Relaxed structures from a DFT study of an N vacancy near the interface of Si3N4 on the polar faces of Al0.25Ga0.75N

They can include metastable forms and reference structures, such as a clean host or a free molecule. Learned potentials proposed many of the starting structures, and made any amorphous part.

A periodic cell (Al20Ga55H21N145Si50, charge -2, net moment 1 μB), relaxed in r2SCAN:
291
Lattice="11.4786 0 0 -0.4415 11.4701 0 -0.3003 -0.2072 23.7841" pbc="T T T"
H 7.195 10.349 0.022
N 10.206 1.207 0.489
N 0.031 6.623 0.556
N 9.174 4.41 0.687
N 6.999 1.991 0.786
N 3.842 2.739 0.842
N 6.094 5.047 0.776
N 2.122 8.906 0.816
N 10.561 9.686 0.803
N 4.317 11.089 0.779
N 1.639 0.429 0.948
N 0.747 3.527 0.856
N 3.098 5.816 0.942
N 8.3 7.379 0.907
N 5.238 8.051 0.896
N 7.464 10.434 0.996
Ga 8.754 2.499 1.234
Ga 10.136 7.862 1.316
Al 9.246 10.975 1.291
Ga 6.537 0.292 1.428
Ga 3.369 0.908 1.412
Al 0.403 1.684 1.356
Ga 5.695 3.203 1.388
Ga 2.576 4.106 1.449
Ga 10.947 4.876 1.403
Ga 7.839 5.582 1.439
Al 4.76 6.28 1.442
Ga 1.783 7.057 1.356
Al 0.837 10.196 1.388
Ga 6.984 8.643 1.522
Ga 3.897 9.343 1.471
N 8.784 2.522 3.245
N 9.218 10.941 3.211
N 0.349 1.76 3.266
N 5.658 3.33 3.346
N 10.953 4.85 3.312
N 10.091 7.846 3.276
N 0.851 10.077 3.3
N 6.521 0.215 3.369
N 3.486 0.962 3.365
N 2.568 4.064 3.394
N 7.818 5.554 3.36
N 4.816 6.336 3.36
N 1.724 7.116 3.354
N 6.938 8.618 3.431
N 3.887 9.325 3.398
Ga 1.678 0.449 3.893
Ga 10.086 1.244 3.926
Ga 6.991 2.023 3.922
Ga 9.191 4.291 3.945
Al 3.031 5.835 3.909
Ga 10.535 9.653 3.906
Ga 3.896 2.761 3.971
Ga 0.796 3.525 3.954
Al 6.08 5.064 3.962
Ga -0.045 6.615 3.979
Ga 8.321 7.348 3.963
Al 5.207 8.085 3.994
Al 2.127 8.857 3.972
Ga 7.449 10.438 3.953
Ga 4.334 11.149 4.015
N 6.092 5.048 5.842
N 2.983 5.846 5.829
N 1.677 0.462 5.862
N 10.077 1.228 5.872
N 6.972 1.964 5.886
N 3.88 2.756 5.909
N 0.758 3.552 5.9
N 9.233 4.304 5.888
N -0.051 6.561 5.927
N 8.317 7.36 5.894
N 5.178 8.132 5.869
N 2.149 8.849 5.868
N 10.513 9.651 5.852
N 7.409 10.457 5.9
N 4.355 11.131 5.961
Al 6.535 0.216 6.511
Ga 3.435 0.968 6.538
Ga 0.365 1.744 6.53
Ga 8.746 2.503 6.501
Ga 5.652 3.266 6.523
Ga 2.552 4.054 6.511
Al 10.962 4.802 6.51
Ga 7.855 5.561 6.495
Ga 4.757 6.323 6.501
Al 1.703 7.094 6.475
Ga 10.089 7.878 6.52
Ga 6.962 8.645 6.49
Al 3.877 9.366 6.497
Ga 0.81 10.141 6.513
Ga 9.196 10.918 6.531
N 6.525 0.219 8.405
N 8.738 2.506 8.433
N 10.96 4.781 8.398
N 7.801 5.554 8.426
N 4.806 6.316 8.448
N 1.698 7.084 8.357
N 6.926 8.625 8.424
N 3.9 9.325 8.376
N 3.393 1.001 8.491
N 0.387 1.711 8.484
N 5.608 3.291 8.472
N 2.588 4.005 8.464
N 10.069 7.912 8.453
N 0.814 10.177 8.464
N 9.194 10.914 8.475
Ga 9.17 4.31 9.035
Ga -0.08 6.596 8.998
Ga 8.283 7.36 9.028
Al 5.204 8.09 9.006
Ga 4.29 11.135 9.028
Al 1.67 0.442 9.106
Ga 10.067 1.239 9.094
Ga 6.961 2.006 9.072
Al 3.875 2.755 9.092
Ga 0.819 3.516 9.125
Al 6.079 5.04 9.055
Ga 3.006 5.811 9.082
Ga 2.125 8.857 9.073
Ga 7.41 10.403 9.073
Ga 10.54 9.688 9.187
N 6.092 5.02 10.941
N -0.088 6.624 10.902
N 8.293 7.376 10.936
N 5.195 8.087 10.874
N 1.575 0.414 10.982
N 10.038 1.302 11.028
N 7.017 1.994 11.024
N 3.882 2.764 10.98
N 9.151 4.304 10.957
N 2.947 5.84 11.019
N 2.146 8.797 11.015
N 7.418 10.403 11.025
N 4.25 11.053 10.952
N 0.794 3.492 11.121
N 10.527 9.729 11.192
Ga 6.447 0.175 11.523
Ga 10.93 4.856 11.525
Al 3.9 9.275 11.539
Al 0.33 1.691 11.626
Al 8.755 2.566 11.585
Ga 5.646 3.242 11.625
Ga 7.819 5.618 11.615
Ga 4.761 6.306 11.588
Al 1.607 7.058 11.591
Ga 10.049 7.889 11.618
Ga 6.937 8.599 11.597
Ga 3.364 0.936 11.661
Ga 9.127 11.024 11.735
Ga 2.595 4.053 11.788
Ga 0.924 10.104 11.871
H 0.236 1.46 13.204
N 6.186 0.094 13.365
N 8.922 2.903 13.402
N 10.735 5.171 13.445
N 1.278 7.11 13.406
N 4.031 8.765 13.404
H 3.942 1.271 13.454
N 8.025 5.748 13.539
N 5.005 6.196 13.486
N 9.91 7.795 13.507
N 6.921 8.329 13.498
N 9.086 0.01 13.74
N 5.605 3.206 13.67
N 2.987 4.29 13.652
N 1.557 9.763 13.754
H 6.582 3.38 13.919
H -0.055 4.518 13.858
H 4.103 9.679 13.869
Si 9.11 4.536 13.955
Si -0.271 6.825 14.093
Si 8.312 7.418 14.059
Si 5.367 7.744 14.126
Si 5.263 1.309 14.219
Si 4.595 4.705 14.194
Si 2.364 8.226 14.169
H 0.471 2.604 14.264
H 9.349 10.949 14.305
Si 7.017 11.189 14.404
Si 8.938 1.687 14.601
N 0.578 3.358 14.954
Si 2.188 3.885 15.102
Si 1.009 10.439 15.169
N 7.373 1.363 15.261
N 1.663 0.663 15.425
N 10.765 10.565 15.544
N 9.219 4.236 15.615
N 2.883 7.668 15.612
N 3.361 2.713 15.69
N 4.817 0.554 15.778
N 10.216 1.764 15.765
N 8.361 7.866 15.759
N 5.504 8.003 15.838
N 4.76 4.809 15.933
N -0.424 6.758 15.852
N 6.842 10.428 15.884
Si 10.673 3.402 16.02
Si 0.015 0.705 16.146
Si 3.134 1.134 16.167
H 9.085 5.022 16.241
N 1.944 5.163 16.279
Si 6.955 8.769 16.328
Si 6.508 0.565 16.565
Si 9.759 7.579 16.733
Si 4.545 3.304 16.783
Si 3.996 8.047 16.772
N 1.363 9.722 16.754
Si 3.472 5.395 17.021
Si 0.508 5.743 16.999
Si -0.251 10.088 17.158
N 5.828 2.265 17.474
N 11.083 4.179 17.459
H 6.643 2.883 17.577
H 6.793 6.081 17.693
N 2.793 1.321 17.829
N 10.285 8.879 17.787
N -0.044 0.242 17.866
N 9.393 6.411 17.93
N 4.011 6.684 17.95
N 3.572 3.971 18.036
N 7.067 8.87 18.037
Si 2.621 9.569 18.004
N 7.196 0.367 18.192
H 2.618 0.442 18.326
N 0.605 6.679 18.465
H 8.791 2.022 18.58
Si 7.926 5.992 18.63
Si 2.73 2.714 18.809
Si 7.481 10.396 18.793
Si 10.077 3.847 18.891
N 9.714 2.161 18.982
Si 6.047 1.285 19.145
N 8.336 4.407 19.165
Si 10.564 6.472 19.211
Si 10.474 0.642 19.276
N 2.202 8.583 19.432
N 9.075 10.644 19.419
Si 10.191 9.265 19.483
Si 4.243 6.316 19.642
Si 6.529 8.158 19.56
N 1.306 2.997 19.806
N 5.119 0.011 19.866
N 10.905 4.933 19.946
Si 1.587 7.123 19.884
N 5.432 4.961 20.032
N 3.812 2.336 20.063
N 7.526 6.878 20.087
N 4.93 7.96 20.117
N 6.408 2.572 20.244
N 2.562 5.731 20.176
N 9.949 7.748 20.18
N 6.705 9.778 20.21
Si 1.853 10.106 20.207
Si 7.106 4.134 20.314
N 0.084 9.893 20.331
N 2.197 0.369 20.478
Si 1.124 4.597 20.473
Si 4.884 3.437 20.626
Si 3.834 0.746 20.708
Si 4.861 9.766 20.697
Si 1.173 1.607 20.939
H -0.271 10.676 20.886
N 11.039 0.934 21.034
Si 8.73 7.373 21.314
H 0.279 8.244 21.415
N 0.715 7.323 21.494
N 3.256 9.996 21.486
Si 7.33 10.091 21.802
N 8.414 0.285 22.03
N 7.354 4.366 22.053
N 0.751 4.816 22.192
N 9.544 6.022 22.233
N 8.261 8.732 22.201
N 4.521 3.708 22.29
N 5.615 10.163 22.317
H 7.617 0.806 22.417
N 4.166 1.001 22.381
Si 9.85 1.256 22.359
N 1.697 2.335 22.426
N 10.109 3.032 22.399
H 5.5 6.195 22.418
Si -0.176 6.228 22.516
Si 8.965 4.407 22.695
Si 5.774 4.797 22.807
Si 4.115 10.867 22.808
Si 3.449 2.453 22.899
Si 0.376 3.35 22.914
H 1.892 8.676 23.578
H 10.196 9.446 23.563
H 7.951 7.335 23.678
H 4.968 7.899 23.659

A periodic cell (Al20Ga55H21N145Si50, charge -3), relaxed in r2SCAN:
291
Lattice="11.4786 0 0 -0.4415 11.4701 0 -0.3003 -0.2072 23.7841" pbc="T T T"
H 7.272 10.315 0.041
N 9.226 4.363 0.635
N 0.052 6.513 0.633
N 6.995 1.978 0.826
N 3.886 2.709 0.794
N 6.082 5.057 0.772
N 4.333 11.068 0.755
N 0.811 3.412 0.886
N 3.104 5.784 0.939
N 8.306 7.348 0.913
N 5.23 8.044 0.932
N 2.11 8.875 0.871
N 10.544 9.652 0.88
N 1.629 0.403 0.989
N 10.127 1.199 1.001
N 7.468 10.397 1.033
Ga 8.754 2.429 1.315
Ga 10.149 7.814 1.346
Ga 6.551 0.273 1.444
Ga 3.367 0.896 1.394
Ga 5.709 3.205 1.383
Ga 2.607 4.058 1.439
Ga 10.987 4.762 1.407
Ga 7.85 5.532 1.428
Ga 1.794 7.016 1.4
Al 0.82 10.172 1.431
Al 9.234 10.962 1.439
Al 0.357 1.617 1.483
Al 4.758 6.266 1.463
Ga 6.985 8.616 1.546
Ga 3.89 9.34 1.486
N 8.747 2.527 3.346
N 10.963 4.795 3.326
N 10.099 7.803 3.308
N 0.849 10.053 3.345
N 9.198 10.866 3.348
N 6.523 0.194 3.395
N 3.496 0.947 3.362
N 0.388 1.732 3.388
N 5.65 3.323 3.357
N 2.581 4.045 3.4
N 7.824 5.531 3.358
N 4.809 6.322 3.383
N 1.731 7.087 3.39
N 3.884 9.316 3.417
N 6.932 8.589 3.457
Ga 1.702 0.422 3.941
Ga 10.078 1.225 3.925
Al 3.036 5.808 3.936
Ga 6.974 2.015 3.954
Ga 3.9 2.743 3.983
Ga 0.82 3.5 3.996
Ga 9.194 4.274 3.982
Al 6.08 5.049 3.971
Ga -0.041 6.566 3.992
Ga 8.321 7.324 3.974
Al 5.198 8.072 4.01
Al 2.128 8.837 3.997
Ga 10.54 9.611 3.96
Ga 7.43 10.408 4.006
Ga 4.334 11.141 4.032
N 1.692 0.446 5.907
N 10.074 1.226 5.902
N 6.953 1.96 5.921
N 3.877 2.748 5.925
N 0.767 3.55 5.943
N 9.237 4.305 5.929
N 6.089 5.046 5.858
N 2.982 5.833 5.856
N -0.047 6.544 5.949
N 8.315 7.356 5.912
N 5.169 8.132 5.887
N 2.153 8.835 5.893
N 10.527 9.632 5.902
N 7.391 10.45 5.951
N 4.346 11.13 5.981
Al 6.517 0.219 6.541
Ga 0.367 1.733 6.544
Ga 8.736 2.492 6.515
Ga 2.559 4.042 6.546
Al 10.967 4.792 6.543
Ga 7.854 5.555 6.503
Ga 4.752 6.325 6.515
Al 1.705 7.086 6.496
Ga 10.094 7.86 6.536
Ga 6.951 8.637 6.505
Al 3.871 9.37 6.52
Ga 0.824 10.133 6.548
Ga 9.2 10.915 6.53
Ga 3.439 0.97 6.585
Ga 5.641 3.262 6.551
N 6.506 0.239 8.43
N 10.959 4.785 8.435
N 7.798 5.564 8.431
N 1.695 7.094 8.384
N 6.913 8.633 8.445
N 3.887 9.345 8.399
N 3.393 1.023 8.529
N 0.392 1.715 8.502
N 8.718 2.508 8.457
N 5.593 3.31 8.497
N 2.59 4.01 8.496
N 4.79 6.346 8.464
N 10.07 7.908 8.475
N 0.83 10.182 8.496
N 9.202 10.921 8.476
Ga 9.158 4.309 9.033
Al 6.064 5.065 9.047
Ga -0.072 6.599 9.019
Ga 8.277 7.366 9.007
Al 5.179 8.122 9.024
Ga 7.408 10.434 9.04
Ga 10.071 1.249 9.091
Ga 6.93 2.024 9.11
Ga 0.828 3.51 9.148
Ga 2.997 5.812 9.105
Ga 2.129 8.864 9.111
Ga 4.269 11.16 9.092
Al 1.683 0.455 9.162
Al 3.87 2.765 9.181
Ga 10.551 9.701 9.174
N 6.087 5.113 10.906
N -0.081 6.635 10.936
N 8.284 7.404 10.928
N 5.175 8.157 10.914
N 1.532 0.417 11.008
N 10.023 1.319 11.024
N 3.878 2.838 11.045
N 9.128 4.314 10.963
N 2.936 5.869 11.04
N 7.439 10.439 10.982
N 4.255 11.069 10.986
N 6.964 2.022 11.073
N 0.79 3.499 11.145
N 2.149 8.812 11.073
N 10.537 9.732 11.173
Ga 6.421 0.19 11.526
Ga 10.922 4.843 11.499
Ga 6.943 8.654 11.467
Al 0.323 1.691 11.638
Al 8.715 2.56 11.567
Ga 7.803 5.642 11.562
Ga 4.747 6.359 11.556
Al 1.619 7.072 11.635
Ga 10.046 7.916 11.563
Al 3.884 9.353 11.605
Ga 5.609 3.344 11.713
Ga 9.154 11.029 11.682
Ga 2.602 4.068 11.848
Ga 0.929 10.145 11.868
Ga 3.304 0.969 12.08
H 0.179 1.464 13.22
N 8.871 2.831 13.38
N 10.688 5.147 13.415
N 5.883 11.193 13.355
H 4.82 1.759 13.513
N 8.011 5.798 13.507
N 4.901 6.453 13.46
N 1.294 7.076 13.482
N 9.905 7.84 13.452
N 7.007 8.579 13.526
N 5.694 3.817 13.565
N 3.977 8.876 13.562
H 6.575 4.303 13.707
N 2.915 4.463 13.726
N 8.636 11.281 13.707
H -0.091 4.513 13.828
N 1.52 9.694 13.826
Si 9.041 4.486 13.902
Si -0.323 6.817 14.018
H 3.972 9.817 13.973
Si 8.368 7.415 14.061
Si 5.365 7.905 14.114
Si 7.134 10.347 14.074
H 0.514 2.627 14.22
Si 4.546 4.921 14.166
H 9.443 10.89 14.246
Si 5.727 1.007 14.34
Si 2.32 8.224 14.281
Si 8.798 1.53 14.525
N 0.587 3.306 14.994
Si 2.204 3.932 15.193
Si 1.066 10.428 15.224
N 7.228 1.405 15.253
N 1.787 0.634 15.462
N 10.819 10.592 15.503
N 9.118 4.185 15.552
N 10.148 1.673 15.654
N 3.462 2.845 15.735
N 10.871 6.733 15.717
N 4.908 0.426 15.804
N 5.526 7.84 15.844
N 8.337 7.824 15.758
N 6.895 10.257 15.765
Si 10.566 3.313 15.922
N 4.655 5.203 15.93
N 2.771 7.749 15.917
Si 0.079 0.748 16.046
Si 3.301 1.208 16.135
H 9.008 4.972 16.177
Si 6.613 0.252 16.426
N 1.816 5.117 16.435
Si 4.194 6.849 16.431
Si 6.945 8.657 16.401
Si 0.262 5.656 16.757
Si 9.705 7.569 16.767
N 1.29 9.596 16.833
Si 4.467 3.707 16.852
H 6.537 2.677 17.029
Si -0.317 10.127 17.135
N 10.922 4.161 17.338
N 5.68 2.664 17.579
Si 1.928 8.145 17.599
N 0.028 0.304 17.769
N 2.87 1.266 17.786
N 10.261 8.904 17.803
H 6.823 6.16 17.851
N 9.396 6.419 17.987
N 0.671 6.787 18.004
N 7.195 8.974 18.032
H 2.408 0.442 18.137
N 7.158 0.449 18.058
N 3.384 4.009 18.124
Si 2.458 5.415 18.107
N 3.579 6.785 18.084
H 8.799 2.004 18.286
Si 7.566 10.554 18.742
N 9.659 2.178 18.805
Si 2.792 2.617 18.815
Si 9.941 3.897 18.766
Si 7.932 5.959 18.812
Si 5.917 1.506 19
Si 10.531 0.741 19.125
Si 10.751 6.539 19.105
N 8.313 4.369 19.24
N 9.188 10.731 19.324
N 1.988 8.594 19.391
Si 6.766 8.328 19.579
Si 10.28 9.313 19.554
N 5.158 -0.013 19.728
N 1.36 2.879 19.754
N 10.858 4.952 19.77
N 1.971 5.53 19.811
N 4.066 2.33 19.92
Si 4.336 6.709 19.87
N 5.135 8.247 19.941
N 5.157 5.259 20.035
N 7.676 7.026 20.154
N 10.216 7.738 20.202
N 6.901 9.965 20.201
N 2.345 0.276 20.316
N 6.458 2.59 20.281
Si 0.864 4.418 20.416
Si 1.839 10.004 20.43
Si 5.007 3.665 20.516
Si 2.186 7.124 20.529
Si 3.969 0.764 20.627
N 0.084 9.932 20.583
Si 5.029 9.899 20.622
Si 7.75 3.566 20.689
N 11.125 1.063 20.762
Si 1.296 1.524 20.844
H -0.279 10.77 21.035
Si 8.92 7.455 21.328
N 3.336 9.886 21.502
N 9.128 3.114 21.682
H 0.484 8.106 21.73
N 0.959 7.206 21.85
Si 7.537 10.246 21.798
Si 10.013 1.639 22.013
N 8.671 0.389 22.066
N 7.21 4.611 22.064
N 8.486 8.874 22.14
N 4.539 3.725 22.216
N 0.533 4.523 22.159
N 4.279 0.961 22.301
N 1.882 2.196 22.339
N 9.594 6.079 22.267
N 5.743 10.244 22.265
H 7.895 0.917 22.478
H 5.218 6.303 22.543
Si -0.137 6.063 22.63
Si 8.805 4.529 22.687
Si 3.575 2.421 22.838
Si 5.663 4.911 22.775
Si 4.205 10.839 22.791
Si 0.457 2.968 22.951
H 1.863 8.617 23.634
H 10.117 9.455 23.641
H 7.971 7.281 23.684
H 4.956 7.867 23.695

A periodic cell (Al20Ga55H21N145Si50, charge -3), relaxed in r2SCAN:
291
Lattice="11.4786 0 0 -0.4415 11.4701 0 -0.3003 -0.2072 23.7841" pbc="T T T"
H 7.188 10.35 0.024
N 10.212 1.199 0.473
N 0.034 6.628 0.543
N 9.166 4.415 0.679
N 6.989 1.992 0.773
N 3.834 2.741 0.844
N 6.089 5.048 0.778
N 2.118 8.909 0.821
N 10.56 9.688 0.806
N 4.311 11.089 0.781
N 1.639 0.429 0.944
N 0.741 3.526 0.853
N 3.096 5.817 0.938
N 8.296 7.385 0.906
N 5.234 8.052 0.9
N 7.46 10.436 0.996
Ga 8.746 2.498 1.245
Ga 10.136 7.862 1.324
Al 9.245 10.978 1.296
Ga 6.535 0.298 1.439
Ga 3.364 0.909 1.426
Al 0.399 1.682 1.357
Ga 5.692 3.202 1.399
Ga 10.939 4.88 1.409
Ga 7.839 5.587 1.445
Al 4.755 6.282 1.45
Ga 1.78 7.058 1.362
Al 0.834 10.199 1.397
Ga 2.569 4.11 1.457
Ga 6.98 8.645 1.531
Ga 3.893 9.343 1.481
N 9.217 10.945 3.213
N 0.349 1.76 3.267
N 8.776 2.527 3.252
N 10.951 4.852 3.317
N 10.09 7.849 3.282
N 0.852 10.079 3.307
N 6.517 0.219 3.377
N 3.484 0.966 3.375
N 5.653 3.334 3.355
N 2.563 4.068 3.403
N 7.811 5.56 3.364
N 4.811 6.338 3.367
N 1.725 7.119 3.359
N 6.932 8.623 3.438
N 3.884 9.328 3.408
Ga 1.675 0.451 3.905
Ga 10.082 1.249 3.93
Ga 6.991 2.028 3.938
Al 3.028 5.838 3.919
Ga 10.532 9.656 3.916
Ga 3.892 2.764 3.982
Ga 0.789 3.525 3.963
Ga 9.187 4.295 3.954
Al 6.078 5.067 3.969
Ga -0.047 6.616 3.984
Ga 8.32 7.354 3.971
Al 5.204 8.088 4.003
Al 2.124 8.86 3.981
Ga 7.45 10.444 3.962
Ga 4.332 11.152 4.026
N 2.983 5.851 5.841
N 1.681 0.465 5.879
N 10.081 1.231 5.883
N 6.969 1.966 5.906
N 3.88 2.759 5.926
N 0.758 3.552 5.916
N 9.233 4.311 5.904
N 6.092 5.052 5.852
N -0.047 6.562 5.937
N 8.315 7.364 5.905
N 5.176 8.136 5.88
N 2.15 8.852 5.881
N 10.518 9.655 5.867
N 7.408 10.461 5.915
N 4.355 11.133 5.98
Al 6.536 0.22 6.52
Ga 0.366 1.744 6.545
Ga 8.75 2.506 6.505
Ga 5.654 3.271 6.53
Ga 2.548 4.059 6.517
Al 10.962 4.806 6.517
Ga 7.857 5.566 6.504
Ga 4.758 6.326 6.507
Al 1.702 7.098 6.481
Ga 10.09 7.879 6.524
Ga 6.964 8.65 6.496
Al 3.876 9.367 6.504
Ga 0.811 10.148 6.528
Ga 9.198 10.922 6.538
Ga 3.436 0.971 6.551
N 6.526 0.223 8.422
N 8.742 2.511 8.447
N 10.961 4.786 8.412
N 7.798 5.559 8.443
N 1.699 7.091 8.369
N 6.926 8.629 8.438
N 3.903 9.327 8.391
N 3.399 1.007 8.524
N 0.395 1.709 8.517
N 5.607 3.299 8.491
N 2.589 4.013 8.481
N 4.807 6.321 8.463
N 10.07 7.916 8.465
N 0.822 10.191 8.496
N 9.195 10.918 8.492
Ga 9.171 4.315 9.038
Ga -0.081 6.602 9.001
Ga 8.286 7.364 9.032
Al 5.208 8.091 9.012
Ga 4.301 11.131 9.023
Al 1.676 0.45 9.131
Ga 10.068 1.241 9.103
Ga 6.967 2.012 9.07
Al 3.878 2.771 9.085
Ga 0.817 3.522 9.132
Al 6.08 5.047 9.061
Ga 3.006 5.82 9.084
Ga 2.125 8.86 9.082
Ga 7.414 10.404 9.079
Ga 10.541 9.69 9.193
N -0.086 6.631 10.912
N 8.296 7.38 10.946
N 5.199 8.088 10.884
N 10.05 1.305 11.046
N 7.027 1.999 11.033
N 3.883 2.771 10.994
N 9.152 4.31 10.968
N 6.094 5.022 10.956
N 2.947 5.848 11.029
N 2.152 8.8 11.031
N 7.422 10.405 11.043
N 4.256 11.051 10.976
N 1.635 0.44 11.057
N 0.796 3.5 11.14
N 10.542 9.741 11.213
Ga 6.469 0.182 11.524
Ga 3.428 0.954 11.54
Ga 10.927 4.866 11.529
Al 3.904 9.261 11.55
Al 0.33 1.708 11.644
Al 8.765 2.572 11.592
Ga 5.66 3.246 11.615
Ga 7.825 5.624 11.62
Ga 4.761 6.307 11.589
Al 1.604 7.064 11.598
Ga 10.052 7.9 11.621
Ga 6.942 8.599 11.602
Ga 9.133 11.024 11.746
Ga 2.58 4.076 11.787
Ga 0.925 10.094 11.889
H 0.238 1.485 13.224
N 6.159 0.137 13.367
H 3.834 1.203 13.362
N 8.919 2.908 13.412
N 1.271 7.121 13.416
N 4.034 8.751 13.416
N 10.726 5.182 13.454
N 5.003 6.179 13.491
N 9.904 7.802 13.513
N 6.913 8.319 13.503
N 8.017 5.752 13.552
N 5.542 3.143 13.678
N 2.967 4.295 13.654
N 9.062 0.024 13.754
N 1.58 9.775 13.769
H 6.522 3.267 13.949
H -0.064 4.528 13.862
H 4.111 9.66 13.888
Si 9.102 4.541 13.963
Si -0.28 6.832 14.098
Si 8.308 7.421 14.064
Si 5.37 7.727 14.131
Si 5.161 1.302 14.174
Si 4.571 4.698 14.197
Si 2.365 8.225 14.181
H 0.452 2.617 14.261
H 9.312 10.948 14.316
Si 6.989 11.235 14.417
Si 8.937 1.695 14.614
N 0.562 3.369 14.955
Si 2.165 3.898 15.103
Si 1.002 10.437 15.176
N 7.392 1.377 15.29
N 1.641 0.667 15.418
N 10.758 10.559 15.549
N 9.21 4.238 15.624
N 2.878 7.659 15.622
N 4.772 0.571 15.736
N 3.337 2.715 15.675
N 10.216 1.77 15.772
N 8.355 7.883 15.763
N 5.501 7.989 15.843
N 4.75 4.801 15.931
N -0.433 6.766 15.857
N 6.791 10.436 15.874
Si 10.665 3.408 16.027
Si 0.001 0.701 16.149
Si 3.1 1.142 16.164
H 9.077 5.025 16.248
N 1.934 5.169 16.283
Si 6.94 8.779 16.324
Si 6.492 0.589 16.561
Si 9.751 7.588 16.738
Si 4.524 3.297 16.774
Si 3.994 8.043 16.778
N 1.361 9.726 16.758
Si 3.464 5.396 17.021
Si 0.497 5.751 17.003
Si -0.254 10.089 17.166
N 5.804 2.25 17.46
N 11.078 4.187 17.461
H 6.621 2.865 17.561
H 6.791 6.083 17.686
N 2.78 1.323 17.825
N 10.281 8.884 17.793
N -0.047 0.244 17.865
N 9.387 6.416 17.931
N 3.559 3.966 18.026
N 4.008 6.68 17.952
N 7.057 8.88 18.033
Si 2.624 9.575 18.006
N 7.178 0.37 18.188
H 2.625 0.44 18.325
N 0.598 6.686 18.465
H 8.777 2.029 18.582
Si 7.92 5.996 18.629
Si 2.722 2.714 18.811
Si 7.469 10.404 18.793
Si 10.068 3.853 18.892
N 9.708 2.166 18.968
Si 6.034 1.282 19.152
N 8.329 4.411 19.162
Si 10.559 6.478 19.216
Si 10.468 0.65 19.276
N 2.195 8.59 19.429
N 9.065 10.652 19.412
Si 10.179 9.271 19.489
Si 4.239 6.315 19.646
Si 6.522 8.164 19.559
N 1.303 3.001 19.802
N 5.109 0.007 19.867
N 10.9 4.937 19.942
Si 1.582 7.127 19.882
N 3.817 2.331 20.049
N 5.424 4.958 20.021
N 7.517 6.881 20.081
N 4.923 7.962 20.114
N 6.404 2.574 20.235
N 2.558 5.734 20.169
N 9.938 7.753 20.18
N 6.697 9.782 20.209
Si 1.845 10.106 20.217
Si 7.101 4.137 20.314
N 0.075 9.896 20.335
N 2.192 0.372 20.468
Si 1.117 4.599 20.476
Si 4.879 3.437 20.626
Si 3.827 0.745 20.712
Si 4.852 9.768 20.701
Si 1.166 1.608 20.937
H -0.278 10.684 20.885
N 11.035 0.937 21.016
Si 8.722 7.373 21.318
H 0.272 8.241 21.409
N 0.708 7.32 21.48
N 3.245 9.998 21.485
Si 7.321 10.098 21.805
N 8.407 0.288 22.023
N 7.346 4.369 22.046
N 0.746 4.814 22.188
N 9.538 6.022 22.223
N 8.248 8.736 22.192
N 4.514 3.706 22.285
N 5.602 10.166 22.311
H 7.618 0.809 22.426
N 4.158 1.002 22.379
Si 9.855 1.247 22.373
N 1.693 2.338 22.417
N 10.104 3.031 22.39
H 5.488 6.186 22.409
Si -0.18 6.23 22.519
Si 8.959 4.405 22.696
Si 5.768 4.793 22.815
Si 4.104 10.868 22.817
Si 3.441 2.453 22.907
Si 0.367 3.348 22.916
H 1.888 8.682 23.583
H 10.206 9.454 23.565
H 7.944 7.339 23.679
H 4.962 7.899 23.663
